Computed values

OH-terminated anatase TiO2(001) (4.7 terminal OH nm⁻²), Ti atom (in C9H21O6Ti; bonded to 3 O, and to 2 O of the surface) of the adsorbed product of the step O-Ti(OiPr)3* + O3 → O-Ti(OiPr)2(OCMe2-OOOH)* (earlier: Ti(OiPr)4 binds at O-H and loses OiPr as iPrOH), adsorption density 0.78 nm⁻² / HSE06 ΔSCF on r²SCAN+rVV10 geometries (remark: not checked against measurements; the real surface's full reconstruction is left out; the product may have lower forms; less sure for a transition metal in a compound) / core-level Ti 2p3/2 binding-energy shift (relative to Ti bonded to 4 O in gaseous Ti(OiPr)4): 0.40 eV
bare (100) face of TiN, surface Ti atom (bonded to 5 N, and to O of the adsorbate; 0.1 Å below the adsorbate-free surface's top heavy atom) beside intact adsorbed HCOOH, adsorption density 0.86 nm⁻² / RPBE ΔSCF on r²SCAN+rVV10 geometries (remark: its lab check passed, but had no case like this; at best metastable, as a reacted form is lower) / titanium 2p3/2 core-electron binding energy shift (ΔCEBE) from the same level in the substrate: 0.15 eV
bare TiSi2 (001) substrate (C54 phase), surface Ti atom (bonded to 7 Si, and to F of the adsorbate; 0.2 Å above the adsorbate-free surface's top heavy atom; one of 2 alike) beside reacted XeF2 (split into Xe (on Ti) and 2 × F (on Ti)), adsorption density 0.64 nm⁻² / RPBE ΔSCF on r²SCAN+rVV10 geometries (remark: its lab check passed, but had no case like this; the thin slab distorts; the surface is metastable, as it has a lower form; other products may be lower) / titanium 2p3/2 core-electron binding energy shift (ΔCEBE) from the same level in the substrate: 1.06 eV
Ir(111) (clean surface), Ti atom (bonded to 4 N, and to Ir of the surface) of intact adsorbed Ti(NMe2)4, adsorption density 0.98 nm⁻² / r²SCAN ΔSCF on r²SCAN+rVV10 geometries (remark: not checked against measurements; less sure for a transition metal in a compound) / core-level Ti 2p3/2 binding-energy shift (relative to Ti bonded to 4 N in gaseous Ti(NMe2)4, after adding the adsorbate-free surface's work function): 0.20 eV / initial-state part of the Ti 2p3/2 shift (relative to Ti bonded to 4 N in gaseous Ti(NMe2)4, after adding the adsorbate-free surface's work function): 2.84 eV / final-state (screening) part of the Ti 2p3/2 shift (relative to Ti bonded to 4 N in gaseous Ti(NMe2)4, after adding the adsorbate-free surface's work function): -2.64 eV
a-Al2O3 (7.2 OH/nm²), Ti atom (bonded to 4 Cl, and to 2 O of the surface) of intact adsorbed TiCl4, adsorption density 0.90 nm⁻² / HSE06 ΔSCF on r²SCAN+rVV10 geometries (remark: not checked against measurements; one small patch, and a learned potential made the glass; the surface is metastable, as it has a lower form; less sure, as electrons probably drifted into a level that the hole pulls down; less sure for a transition metal in a compound) / Ti 2p3/2 BE shift from Ti with 4 bonded Cl neighbors in TiCl4 vapor: -1.55 eV
a-InGaZnO4 (6.9 OH/nm²), Ti atom (bonded to 4 N, and to O of the surface) of intact adsorbed Ti(NMe2)4, adsorption density 0.86 nm⁻² / HSE06 ΔSCF on r²SCAN+rVV10 geometries (remark: not checked against measurements; one small patch, and a learned potential made the glass; the surface is metastable, as it has a lower form; less sure for a transition metal in a compound) / core-level Ti 2p3/2 binding-energy shift (relative to Ti bonded to 4 N in gaseous Ti(NMe2)4): 0.19 eV
bare Ru(0001), Ti atom (bonded to 4 Br, and to 4 Ru of the surface) of intact adsorbed TiBr4, coverage 0.99 per nm² / r²SCAN ΔSCF on r²SCAN+rVV10 geometries (remark: not checked against measurements; partly dissociated, with a bond stretched by over 18%; less sure for a transition metal in a compound) / Ti 2p3/2 binding energy shift relative to Ti bonded to 4 Br in gas-phase TiBr4, with the work function of the adsorbate-free surface added: -4.67 eV / initial-state Ti 2p3/2 binding energy shift (vs. Ti bound to 4 Br in gaseous TiBr4, work function of the adsorbate-free surface added): -1.52 eV / relaxation contribution to the Ti 2p3/2 chemical shift relative to Ti bonded to 4 Br in the free TiBr4 molecule, after addition of the adsorbate-free substrate's work function: -3.15 eV
clean (100) surface of silicon with p(2×2) ordering of buckled dimers, Ti atom (bonded to 4 O, and to 2 Si of the surface) of intact adsorbed Ti(OMe)4, adsorption density 0.85 nm⁻² / r²SCAN ΔSCF on r²SCAN+rVV10 geometries (remark: not checked against measurements; less sure, as electrons probably drifted into a level that the hole pulls down; less sure for a transition metal in a compound) / core-level Ti 2p3/2 binding-energy shift (relative to Ti bonded to 4 O in gaseous Ti(OMe)4): -0.80 eV / final-state (screening) part of the Ti 2p3/2 shift (relative to Ti bonded to 4 O in gaseous Ti(OMe)4): -3.22 eV
bare RuAl(110), Ti atom (bonded to 4 Br, and to Ru of the surface) of intact adsorbed TiBr4, coverage 1.00 per nm² / PBEsol ΔSCF on r²SCAN+rVV10 geometries (remark: not checked against measurements; partly dissociated, with a bond stretched by over 18%; at best metastable, as a reacted form is lower; less sure for a transition metal in a compound) / Ti 2p3/2 binding energy shift relative to Ti bonded to 4 Br in gas-phase TiBr4, with the work function of the adsorbate-free surface added: -4.40 eV